Simulation summary

CuBa2O3 (Immm), (001) face, 6.5 Å film by GGA-PBEsol -> E_vac − EF 1.54 eV
B2 RhSc (Pm-3m), (110) face, 11.3 Å film by r²SCAN -> E_vac − EF 3.99 eV
Hf4PdCd (C2/m), (100) surface, 17.8 Å film by GGA-PBEsol -> E_vac − EF 3.42 eV
TiHfN2 (P4/mmm), (110) face, 8.7 Å film by DFT-LDA -> E_vac − EF 2.67 eV
Ti7ZrN4 (Amm2), (010) face, 3.5 Å film by revPBE -> E_vac − EF 2.99 eV
Co2RhAl (Pmmm), (110) face, 6.3 Å film by GGA-PBEsol -> E_vac − EF 4.91 eV
AlCuCo (I4mm), (110) face, 6.0 Å film by WC -> E_vac − EF 4.68 eV
CuAgCeGe2 (I-4m2), (100) face, 4.2 Å film by GGA-PBEsol (remark: doubtful) -> E_vac − EF 3.83 eV